Computed values

* Ta at the Cu Σ11 (332) symmetric tilt GB with [11̄0] tilt axis (fcc), substituting for Cu 3.3 Å from the boundary plane, one solute atom per 1.20 nm²: r2SCAN (remark: this method missed its lab check) segregation energy from a substitutional site in bulk Cu (negative if bound) -0.16 eV